Calculated properties

ωB97M-V//r2SCAN+rVV10 gives ZrCp(NMe2)3 adsorbed on amorphous SiO2 with 4.1 Si-CH3 per nm² (coverage 0.69 per nm², intact) (remark: not checked against measurements; one small patch, and a learned potential made the glass) an adsorption energy (negative if bound) of -0.86 eV.
r2SCAN+rVV10 gives the reaction MoCl5 → MoCl4* + Cl* at a full inhibitor layer of ethanol (bound by EtOH + OH* → C2H5O* + H2O; 4.7 per nm²), less one molecule per cell, on a-Ta₂O₅ (4.7 OH/nm²) (1.27 nm² cell) (remark: not checked against measurements; one patch of a glass that a learned potential made; other bonds change too; the slab has a lower form) a reaction energy from the separated reactants to the adsorbed products of -0.24 eV.
r²SCAN gives an O atom (bonded to 1 Ga and 2 Zn; 2.72 Å from the defect) at interstitial H (charge -1; as H on metal; nearest metals Zn at 1.7 Å, Zn at 1.7 Å, In at 2.6 Å, Ga at 3.3 Å and Zn at 3.3 Å) in amorphous InGaZnO4 (remark: such values missed their lab check; a learned potential made the glass; usually not the lowest form at this charge) an electric quadrupole coupling constant C_Q of the O-17 nucleus of 5.13 MHz and an EFG tensor asymmetry of 0.70.
a mean-field microkinetic model on optB88-vdW//rev-vdW-DF2 (worse than guessing on published processes) predicts that thermal ALD of RuSi on Ru/Si-terminated CsCl-type RuSi(110) from Ru(chd)(CO)3, then SiCl4, then H2 (doses: 10 Pa for 2 s then 100 Pa for 10 s then 100 Pa for 10 s, with 5 s purges, chd: 1,3-cyclohexadiene) (remark: this model missed its lab check; growth from the precursor alone may be false; the model has no sink for the precursor's carbon, so any that stays limits growth; no sign that the precursor is stable; some by-products' volatility is assumed) has an ALD window upper limit (scan range 50–400 °C) of 350 °C.
harmonic transition-state theory on RPBE//rev-vdW-DF2 predicts that the reaction Ru(cymene)(tmm)* + O* → Ru(CH2C(CH)CH2)(cymene)* + OH* on Ru(0001) (cymene: p-cymene, tmm: trimethylenemethane) has a log10 of the forward rate constant in s⁻¹ at 200 °C, per site at unit coverages of 8.8, a log10 of the forward rate constant in s⁻¹ at 300 °C, per site at unit coverages of 9.6, a log10 of the forward rate constant in s⁻¹ at 400 °C, per site at unit coverages of 10.1 and a log₁₀(k_−1/s⁻¹), reverse step, per site with θ = 1 for each reacting adsorbate, T = 300 °C of -10.0.
ωB97M-V//r2SCAN+rVV10 gives (cyclopentadienyl)tris(dimethylamido)hafnium adsorbed on a full inhibitor layer of CF3COOH (bound by CF3COOH + NH2* → C2O2F3* + NH3; 3.4 per nm²), less one molecule per cell, on a-Si₃N₄ with an areal density of 4.3 per nm² for NH₂ and 4.3 per nm² for NH (1.16 nm² cell) (remark: not checked against measurements; one patch of a glass that a learned potential made; the slab has a lower form) a ΔE_ads for the molecularly adsorbed state (negative = stable) of -1.11 eV.
rev-vdW-DF2 gives an ordered monolayer of the phosphonic acid C18H39O3P (R-PO(OH)2 → RPO3H* + ½ H2, R = octadecyl) on (111) face of bare copper (5.21 molecules per nm², 2 per cell) (remark: not checked against measurements) a monolayer formation energy per molecule from the uncoated substrate and the vapor (negative values favorable) of -2.75 eV, a grafting energy per unit area from the vapour onto the ungrafted surface (negative = favourable) of -14.3 eV/nm² and a φ (uncoated substrate) of 5.08 eV.
r²SCAN gives WSi₂ in I4/mmm (C11b structure, in tension along [001], other stresses relaxed) a transverse strain ε_[100] under an applied tensile strain of 1% of -0.2 %, a transverse strain ε_[100] under an applied tensile strain of 2.5% of -0.4 %, a transverse strain ε_[100] under an applied tensile strain of 5% of -0.8 % and a transverse strain ε_[100] under an applied tensile strain of 7.5% of -1.2 %.
scalar-relativistic r2SCAN predicts that an isolated neutral Ag–Hf atom pair (lowest electronic state found) has a highest occupied molecular orbital energy at a separation of 0.4 Å of -3.86 eV, a highest occupied molecular orbital energy at a separation of 0.45 Å of -4.33 eV, a highest occupied molecular orbital energy at a separation of 0.5 Å of -3.95 eV, a highest occupied molecular orbital energy at a separation of 0.6 Å of -3.17 eV, a highest occupied molecular orbital energy at a separation of 0.7 Å of -3.98 eV and a highest occupied molecular orbital energy at a separation of 0.8 Å of -4.12 eV.
transition-state theory on RPBE-D3(0) on r2SCAN+rVV10 geometries gives one H2O molecule on free-standing graphene with a divacancy whose 4 rim atoms are replaced by O (remark: not checked against measurements; rough, by a factor of ten or more; no tunnelling) a per-pore rate of crossing the membrane barrier as log₁₀(r/s⁻¹), from the free gas at 25 °C and 1 bar of -67.3 and a per-pore rate of crossing the membrane barrier as log₁₀(r/s⁻¹), from the free gas at 400 °C and 1 bar of -27.0.
scalar-relativistic Hartree-Fock gives an isolated neutral O–Mg atom pair (lowest electronic state found, spin-unrestricted) (remark: unlike r2SCAN's) an excess of α over β electrons at an interatomic distance of 0.125 Å of 2.
B3LYP-D4/C-PCM predicts that the second intermediate in the aqueous cleavage of the Si-Ge bond of Si(OH)3-GeH3 (a cluster model of SiGe) by water (3 further explicit waters, in pure water, associative path; at this point: with the bond broken and a new group on the center) has a d(Si–Ge) for the bond to the leaving group of 4.192 Å.
RPBE-D3//r2SCAN+rVV10 gives InCl₃ bound to hydroxylated α-Al₂O₃(0001), areal density of bridging OH 15.3/nm² (coverage 0.73 per nm², intact) (remark: not checked against measurements; counts from the monomer, though the vapour can be largely dimers) an adsorption energy (negative if bound) of -2.03 eV.
r2SCAN on PBEsol geometries predicts that randomly placed Ti vacancies in TiSi in Pnma (12.0 per 100 lattice sites, or 24% of the Ti sites) has a rough proportion of the projected density of states (PDOS) at the Fermi energy due to titanium of 89 % and a rough proportion of the projected density of states (PDOS) at the Fermi energy due to silicon of 11 %.
rev-vdW-DF2//r2SCAN+rVV10 predicts that the removal of one surface atom as AuBr(g) on initially bare Au(100), after adsorbing 8.9 Br per nm² (1.34 nm² cell) (remark: not checked against measurements; a rebuilt layer, which a real surface needn't reach; an upper bound) has an E_rem, lowest value among the sites found, any ligands sourced from the surface of 2.43 eV.
detailed balance with unit sticking on RPBE//rev-vdW-DF2 predicts that Al(N(CH3)2)2(CH3) adsorbed on Al-terminated Al3Ta(110) (remark: the same calculation in rev-vdW-DF2 missed its lab check on binding energies) has a log10(k_des/s⁻¹) at 200 °C of 7.4, a log10(k_des/s⁻¹) at 300 °C of 9.7 and a log10(k_des/s⁻¹) at 400 °C of 11.3.
DD-r2SCAN predicts that a Hg_Zr center in monoclinic ZrO₂ (net spin 0 μB at charge 0 and 1 μB at charge -1, in a metastable form at charge -1) (remark: one charge is never the lowest (negative U); the host also self-traps holes; such values missed their lab check) has a vertical optical emission energy, defect to valence band, charge -1 before capture of 2.57 eV and an optical ionization energy (vertical) for hole detrapping from charge 0 of 5.66 eV.
r2SCAN-D4//ωB97X-D3(BJ) gives the gas-phase dissociative ionization e⁻ + EtPO3H2 → CH2P(O)(OH)2 + CH3⁺ + 2 e⁻ (parent molecule: ethylphosphonic acid) (remark: not checked against measurements) an E_th (thermochemical, 0 K) of 13.63 eV.
PBEsol gives the band of the Ge-H stretch of GeH3 bonded to Si (mixed with the Si-H stretch of SiH bonded to three Si; one mode per cell) at the reacting site before the step GeH3* → GeH* + H2(g) (at two bonded surface atoms (Si-GeH3 and Si-H)) on H/Si(110) (H-capped everywhere but the reacting site) (1.3 nm² cell) a wave number (harmonic) of 2105 1/cm.
PBEsol gives Zn/Hf co-substituted wurtzite GaN with cation-site fractions of 4.17% Zn and 4.17% Hf (stress-free, one quasi-random Ga44Zn2Hf2N48 cell, uniform polarization reversal through the layered hexagonal structure) (remark: not checked against measurements) an activation barrier for ferroelectric switching of 408.4 meV per formula unit, an energy of the switched state relative to the initial state, with the dopant sites unchanged of 1.1 meV per formula unit and a P_sp (half the switching charge along c) of 131.5 μC/cm2.
PBEsol predicts that an adsorbed Ta monomer on TiN(111) precovered with one monolayer of O in the positions of the next N atoms (unreacted with the surface) (remark: the same calculation in r2SCAN+rVV10 missed its lab check; an idealized termination) has an adatom adsorption energy vs. free atom, sign chosen so that positive means bound of 6.78 eV.
r2SCAN with HSE06 band edges + a polaron self-interaction correction predicts that an As_C center in Si₂CN₄ in Aea2 (remark: such peaks were too low in GaN; this method missed its lab check on levels) has a peak photon energy emitted if electron capture by the 0 charge state is radiative of 2.53 eV.
r²SCAN predicts that the V_Zr-F_O associate in HfZrO₄ in Pc (polar orthorhombic phase, Hf and Zr in alternate (001) planes, charge -3, on the O site with 2 Zr at 2.04 to 2.16 Å and 1 Hf at 2.13 Å) (remark: such values missed their lab check) has an O 1s BE shift vs. defect-free bulk in the initial-state approximation (single atom 3.1 Å from the defect centre, 2nd highest in value of 3 environments at this distance) of -0.40 eV, an initial-state O 1s BE shift vs. pristine bulk (one atom at 3.1 Å from the defect center, highest-valued of 3 distinct environments there) of -0.31 eV, an initial-state O 1s core-level shift ΔE_B with respect to the perfect crystal for the atom at 3.3 Å from the defect centre of -0.33 eV, an initial-state O 1s ΔBE referenced to the defect-free host (1 atom, distance to defect center 3.4 Å, algebraic minimum over 2 nonequivalent sites at that distance) of -1.04 eV, an initial-state O 1s core-level binding energy shift relative to the pristine crystal for an atom 3.4 Å from the defect center (higher value of 2 inequivalent site types at that distance) of -0.36 eV and an initial-state O 1s core-level shift ΔE_B with respect to the perfect crystal for the atom at 3.5 Å from the defect centre of -0.36 eV.
r²SCAN predicts that HfC in Fm3̄m has a bulk modulus B_0 of 245 GPa. When it is measured, the bulk modulus is 243 GPa (rock salt, single crystal, from measured single-crystal elastic constants).
r2SCAN+rVV10 predicts that Zr-doped rutile TiO₂ (1 Zr replacing Ti in 8 formula units) ((001) film at +2% biaxial strain, space group C2, the ideal rutile cell's axes a ≤ b) (remark: not checked against measurements; functionals disagree on how polar it is; undoped rutile TiO2 comes out much too soft; includes local shifts around the defects) has an average polar displacement of Ti along a of 0.024 Å, an average polar displacement of Ti along b of 0.024 Å and a mean polar off-centring of titanium along the c axis of 0.000 Å.
PBEsol gives Ta-segregated Cu(111)/Ru(0001) coincidence interface (one solute atom per 0.72 nm², matched at 13:12 surface cells, rotated by 16.1°, Ru strained by -2.7% and -2.7%) (remark: not checked against measurements; an idealized interface, with no sites tried inside the Ru) a lowest segregation energy, referenced to a substitutional site in bulk Cu (negative values favour segregation) of -1.18 eV.
HSE06 ΔSCF on r2SCAN geometries gives a Zn atom (neighbours O at 2.07, 2.10, 2.13 and 2.27 Å; H at 1.67 Å; nearest metal In at 2.80 Å; 1.67 Å from the defect) at an O vacancy holding one H (charge -1; as H on metal; the missing O was bonded to 1 In and 3 Zn; nearest metals Ga at 1.5 Å, In at 1.8 Å, Zn at 2.5 Å, Zn at 2.6 Å and Zn at 3.3 Å) in amorphous InGaZnO_x (In/Ga/Zn molar ratio 1/1/4) (remark: not checked against measurements; a learned potential made the glass; metals trap two of the electrons, and in HSE06 such forms are almost never as stable as charge +1; without the cell's charged background, about 0.2 eV higher per unit of positive charge) a ΔBE(Zn 2p) relative to the Zn mean in the defect-free film of 0.32 eV.
r²SCAN gives migration of the K interstitial in baddeleyite-type HfO₂ (path: the lowest for long-range travel along one line, charge +1) (remark: not checked against measurements) a migration barrier of 2.25 eV.
r2SCAN ΔSCF on r2SCAN+rVV10 geometries gives a Cl atom (bonded to Ti of the surface; one of 2 alike) of the adsorbed product of the step HfCl3* → HfCl2* + Cl* (earlier: HfCl4 dissociates at its bond to Cl) on clean (101) face of TiO₂ in the anatase structure (coverage 0.86 per nm²) (remark: its lab check passed, but had no case like this; the product may have lower forms) a Cl 2p3/2 core-level binding energy (CLBE, from the surface's pre-adsorption vacuum level, aligned to one measured peak) of 203.06 eV.
rev-vdW-DF2//r2SCAN+rVV10 gives the reaction SiH2Cl* + H* → SiH2* + HCl(g) (elimination from an adsorbed fragment; the group's Cl leaves with the other site's H, and its Si atom bonds to that site) at two neighbouring atoms of a step's edge (Si-SiH2Cl and Si-H) on 4H-SiC(0001̄) with single-bilayer steps and hydrogen passivation everywhere but the reaction site (2.62 nm² cell) (remark: not checked against measurements) an overall reaction energy, products separated of 2.26 eV, a ΔE_r to the adsorbed product state, prior to desorption of 2.00 eV and an E_des of the gaseous product of 0.26 eV.
optB88-vdW//rev-vdW-DF2 predicts that the F-transfer step from adsorbed MoO₂F₂ to the Mo(110) surface, MoO₂F₂* → MoO₂F* + F* (remark: this method puts whole depositions too far uphill) has a reaction energy with each species adsorbed separately of -0.27 eV.
PBE0-D3(BJ) predicts that gaseous TiCl2(OH)2 has a Ti-Cl bond distance, center to ligand of 2.200 Å, a Ti-O bond distance, center to ligand of 1.769 Å, a q_IAO of the central Ti of 1.40 e and a QTAIM charge on the central Ti of 2.23 e.